With r²SCAN+rVV10, we obtain for InCuSrS3 in Cmcm a magnetic moment of 0.00 μB per atom.